Calculated properties

Calculations on Ti4RuAu in P4/mmm with DFT (r2SCAN) yield a V/N of 16.1 A^3/atom.